First-principles data

compound; symmetry; functional; result
Cu₂NiLa; #160; r²SCAN; "G-modulus 28.0 GPa; Young's modulus (Y) 75.9 GPa; transverse contraction ratio 0.36; calculated density 7.52 g/cc; bulk modulus −V(∂P/∂V) 88.1 GPa; A^U 1.3"
C₈H₁₈BrNO₂SZn; #2; r2SCAN+rVV10; VB1–VB2 splitting 0.09 eV
SnAl₅Ca₄Sr; #187; r²SCAN; "unscreened plasma frequency 2.57 eV; vF,rms 4.23 ×10⁵ m/s; bulk resistivity × electron mean free path 34.5 ×10⁻¹⁶ Ω m²; lowest Drude plasma frequency 2.52 eV; largest principal value of ωp 2.66 eV; product of bulk resistivity and mean free path (ρ0λ) along the optimal axis 33.8 ×10⁻¹⁶ Ω m²"
V3FeGa2; Cmmm; r²SCAN; "average atomic basin volume of vanadium from Bader analysis 11.8 Å³; average atomic basin volume of iron from Bader analysis 14.6 Å³; average atomic basin volume of gallium from Bader analysis 16.1 Å³"